[r2SCAN] CdSe in F-43m, no. 216, in tension along [100], other stresses relaxed (remark: past the first instability in r2SCAN): length of the most stretched Cd–Se bond at 27.5% tensile strain = 2.774 Å, length of the most stretched Cd–Se bond at 30% tensile strain = 2.793 Å, length of the most stretched Cd–Se bond at 32.5% tensile strain = 2.814 Å, length of the most stretched Cd–Se bond at 35% tensile strain = 2.835 Å, length of the most stretched Cd–Se bond at 37.5% tensile strain = 2.857 Å, length of the most stretched Cd–Se bond at 40% tensile strain = 2.880 Å